intermetallic Ca₄In₃ (R-3) | r²SCAN | average partial charge on calcium by Bader partitioning: 1.27 e | average partial charge on indium by Bader partitioning: -1.69 e
intermetallic Mn₄Pd₃Au₈ (P4/mmm) | r²SCAN | spontaneous magnetization: 0.84 T | Fermi-level spin polarization: -16 %
dysprosium ruthenium boride (DyRuB₂) (Pnma) | r²SCAN | B0: 196 GPa
tungsten nickel phosphide (WNiP₂) (P6₃/mmc) | r²SCAN | average partial charge on tungsten by Bader partitioning: 1.05 e | average partial charge on nickel by Bader partitioning: 0.22 e | average partial charge on phosphorus by Bader partitioning: -0.63 e